DFT results

Q: What does RPBE on rescaled r²SCAN geometries give for a free-standing (010) nanofilm (thickness 1.45 nm) of TiSi (No. 62) (conduction along [001] at 300 K, 8 atomic planes thick) (remark: not checked against measurements)?
A: The ballistic Landauer conductance per unit width at μ − EF = -0.2 eV is 4.76 G₀/nm, the ballistic Landauer conductance per unit width at μ − EF = -0.1 eV is 3.65 G₀/nm, the ballistic Landauer conductance per unit width at μ − EF = +0.1 eV is 5.87 G₀/nm and the ballistic Landauer conductance per unit width at μ − EF = +0.2 eV is 7.26 G₀/nm.

Q: What does r2SCAN give for a free-standing (010) nanofilm (thickness 0.8 nm) of Ru2Si (No. 62) (conduction along [100] at 300 K, 4 atomic planes thick) (remark: not checked against measurements)?
A: The ballistic Landauer conductance per unit width at μ − EF = -0.2 eV is 3.21 G₀/nm, the ballistic Landauer conductance per unit width at μ − EF = -0.1 eV is 3.70 G₀/nm, the ballistic Landauer conductance per unit width at μ − EF = +0.1 eV is 4.00 G₀/nm and the ballistic Landauer conductance per unit width at μ − EF = +0.2 eV is 4.40 G₀/nm.

Task: estimate the r2SCAN result for a free-standing (10-10) nanofilm (thickness 1.78 nm) of Ti (No. 194) (14-atomic-layer slab, Ti termination on both sides, each cut 0.85 Å above the adjacent layer, 300 K, current ∥ [1-210]) (remark: not checked against measurements; magnetic here, unlike the bulk, perhaps spuriously; functionals differ widely on its moments; the density wasn't fully converged; its bands differ slightly from the self-consistent ones).
Answer: ballistic Landauer conductance per unit width at μ − EF = -0.2 eV 12.8 G₀/nm, ballistic Landauer conductance per unit width at μ − EF = -0.1 eV 12.7 G₀/nm, ballistic Landauer conductance per unit width at μ − EF = +0.1 eV 14.3 G₀/nm and ballistic Landauer conductance per unit width at μ − EF = +0.2 eV 15.7 G₀/nm

Q: What does r2SCAN give for a free-standing (100) nanofilm (thickness 0.98 nm) of Nb3Al (No. 223) (7 atomic layers thick, two Al/Nb-terminated surfaces, T = 300 K, current parallel to the more resistive in-plane <100> axis) (remark: not checked against measurements; magnetic here, unlike the bulk, perhaps spuriously; functionals differ widely on its moments)?
A: The ballistic Landauer conductance per unit width at μ − EF = -0.2 eV is 6.08 G₀/nm, the ballistic Landauer conductance per unit width at μ − EF = -0.1 eV is 5.07 G₀/nm, the ballistic Landauer conductance per unit width at μ − EF = +0.1 eV is 5.15 G₀/nm and the ballistic Landauer conductance per unit width at μ − EF = +0.2 eV is 4.83 G₀/nm.

Task: estimate the PBEsol on rescaled r²SCAN geometries result for a free-standing (100) nanofilm (thickness 1.75 nm) of CoSi (No. 198) (32 atomic layers, Co/Si termination on both surfaces, each cut 0.87 Å above the next Co/Si layer, ordered N adlayer on the top surface at 5.2 atoms/nm², T = 300 K, transport along the lower-conductance in-plane <100> direction) (remark: not checked against measurements; functionals differ widely on its moments).
Answer: ballistic Landauer conductance per unit width at μ − EF = -0.2 eV 5.06 G₀/nm, ballistic Landauer conductance per unit width at μ − EF = -0.1 eV 4.13 G₀/nm, ballistic Landauer conductance per unit width at μ − EF = +0.1 eV 3.78 G₀/nm and ballistic Landauer conductance per unit width at μ − EF = +0.2 eV 3.31 G₀/nm

Q: What does RPBE on rescaled r²SCAN geometries give for a free-standing 3.11 nm thick (110) film of CuAl2 (I4/mcm) (29 atomic layers, both faces Al-terminated and cut 1.35 Å above the next Al layer, with 4.9 O atoms/nm² adsorbed in an ordered layer on the top face, 300 K, current along [1-1-1]) (remark: not checked against measurements)?
A: The ballistic conductance normalised to width is 26.1 G₀/nm, the area-normalized ballistic conductance is 0.637 ×10¹⁵ S/m², the (G_bal/A)/(G_bal/A)_bulk is 0.656, the conductivity relative to bulk at the same constant relaxation time is 0.469 and the ballistic conductance normalised by that of the bare film for the same transport direction is 0.795.

Task: estimate the r2SCAN result for a free-standing (111) nanofilm (thickness 1.19 nm) of Au (No. 225) (5 atomic layers thick, top surface covered by an ordered hydrogen overlayer at 6.8 atoms nm⁻², T = 300 K, current ∥ [1-21]) (remark: not checked against measurements; the adsorbed layer is unstable against desorbing as molecules).
Answer: ballistic Landauer conductance per unit width at μ − EF = -0.2 eV 10.7 G₀/nm, ballistic Landauer conductance per unit width at μ − EF = -0.1 eV 10.9 G₀/nm, ballistic Landauer conductance per unit width at μ − EF = +0.1 eV 10.1 G₀/nm and ballistic Landauer conductance per unit width at μ − EF = +0.2 eV 10.4 G₀/nm

Q: What does PBEsol on rescaled r²SCAN geometries give for a free-standing 0.64 nm thick (111) film of TaN (Fm-3m) (5 atomic layers, both faces Ta-terminated, 300 K, current along [10-1]) (remark: not checked against measurements)?
A: The ballistic Landauer conductance per unit width at μ − EF = -0.2 eV is 5.20 G₀/nm, the ballistic Landauer conductance per unit width at μ − EF = -0.1 eV is 4.88 G₀/nm, the ballistic Landauer conductance per unit width at μ − EF = +0.1 eV is 7.38 G₀/nm and the ballistic Landauer conductance per unit width at μ − EF = +0.2 eV is 7.83 G₀/nm.

Q: What does RPBE on rescaled r²SCAN geometries give for a free-standing (101) nanofilm (thickness 1.83 nm) of Al3Ti (No. 139) (tI8 D0₂₂ lattice, 21-layer slab cut 0.87 Å above the next Al layer, Al termination top and bottom, at 300 K, current parallel to [1-1-1]) (remark: not checked against measurements)?
A: The ballistic Landauer conductance per unit width at μ − EF = -0.2 eV is 11.7 G₀/nm, the ballistic Landauer conductance per unit width at μ − EF = -0.1 eV is 10.8 G₀/nm, the ballistic Landauer conductance per unit width at μ − EF = +0.1 eV is 8.18 G₀/nm and the ballistic Landauer conductance per unit width at μ − EF = +0.2 eV is 6.93 G₀/nm.

Task: estimate the PBEsol on rescaled r²SCAN geometries result for a free-standing 0.66 nm thick (101) film of Ru2Al3 (I4/mmm) (11 atomic layers, both faces Al-terminated and cut 0.58 Å above the next Al layer, 300 K, current along [1-1-1]) (remark: not checked against measurements).
Answer: ballistic Landauer conductance per unit width at μ − EF = -0.2 eV 3.80 G₀/nm, ballistic Landauer conductance per unit width at μ − EF = -0.1 eV 3.58 G₀/nm, ballistic Landauer conductance per unit width at μ − EF = +0.1 eV 3.07 G₀/nm and ballistic Landauer conductance per unit width at μ − EF = +0.2 eV 2.78 G₀/nm

Q: What does PBEsol on rescaled r²SCAN geometries give for a free-standing (110) nanofilm (thickness 0.24 nm) of ScAl (No. 221) (conduction along [001] at 300 K, thickness of 1 atomic plane) (remark: not checked against measurements; the relaxation wasn't fully converged)?
A: The ballistic conductance normalised to width is 4.41 G₀/nm, the area-normalized ballistic conductance is 1.44 ×10¹⁵ S/m², the (G_bal/A)/(G_bal/A)_bulk is 3.88, the conductivity relative to bulk at the same constant relaxation time is 3.71 and the majority-spin fraction of the ballistic conductance is 40 %.

Q: What does PBEsol on rescaled r²SCAN geometries give for a free-standing (10-10) nanofilm (thickness 0.37 nm) of TaSi2 (No. 180) (5 atomic layers, symmetric Si termination, as-cut d12 = 0.66 Å to the subsurface Si layer, T = 300 K, I ∥ [1-210]) (remark: not checked against measurements)?
A: The ballistic Landauer conductance per unit width at μ − EF = -0.2 eV is 3.19 G₀/nm, the ballistic Landauer conductance per unit width at μ − EF = -0.1 eV is 2.88 G₀/nm, the ballistic Landauer conductance per unit width at μ − EF = +0.1 eV is 2.96 G₀/nm and the ballistic Landauer conductance per unit width at μ − EF = +0.2 eV is 2.60 G₀/nm.

Q: What does PBEsol give for a free-standing (111) nanofilm (thickness 1 nm) of Ni (No. 225) (conduction along [10-1] at 300 K, 5 atomic planes thick) (remark: not checked against measurements)?
A: The ballistic conductance normalised to width is 21.2 G₀/nm, the area-normalized ballistic conductance is 1.64 ×10¹⁵ S/m², the (G_bal/A)/(G_bal/A)_bulk is 0.862, the conductivity relative to bulk at the same constant relaxation time is 0.842 and the majority-spin fraction of the ballistic conductance is 33 %.

Task: estimate the PBEsol on rescaled r²SCAN geometries result for a free-standing (110) nanofilm (thickness 0.61 nm) of Mo3Al (No. 223) (7 atomic layers thick, terminated on each side by Mo 0.87 Å above the next Al plane before relaxation, current in the [1-10] direction at 300 K) (remark: not checked against measurements; functionals differ widely on its moments).
Answer: ballistic conductance normalised to width 4.43 G₀/nm, area-normalized ballistic conductance 0.563 ×10¹⁵ S/m², (G_bal/A)/(G_bal/A)_bulk 1.16 and conductivity relative to bulk at the same constant relaxation time 0.415

Task: estimate the RPBE on rescaled r²SCAN geometries result for a free-standing (11-20) nanofilm (thickness 1.07 nm) of Al3Ir (No. 194) (conduction along [0001] at 300 K, 5 atomic planes thick) (remark: not checked against measurements).
Answer: ballistic Landauer conductance per unit width at μ − EF = -0.2 eV 3.74 G₀/nm, ballistic Landauer conductance per unit width at μ − EF = -0.1 eV 3.48 G₀/nm, ballistic Landauer conductance per unit width at μ − EF = +0.1 eV 3.42 G₀/nm and ballistic Landauer conductance per unit width at μ − EF = +0.2 eV 3.83 G₀/nm

Task: estimate the PBEsol + non-self-consistent spin-orbit coupling on rescaled r²SCAN geometries result for a free-standing (100) nanofilm (thickness 0.67 nm) of NbP (No. 109) (4 atomic layers thick, top surface covered by an ordered hydrogen overlayer at 2.6 atoms nm⁻², T = 300 K, current ∥ [010]) (remark: not checked against measurements).
Answer: ballistic Landauer conductance per unit width at μ − EF = -0.2 eV 3.56 G₀/nm, ballistic Landauer conductance per unit width at μ − EF = -0.1 eV 3.35 G₀/nm, ballistic Landauer conductance per unit width at μ − EF = +0.1 eV 3.69 G₀/nm and ballistic Landauer conductance per unit width at μ − EF = +0.2 eV 2.34 G₀/nm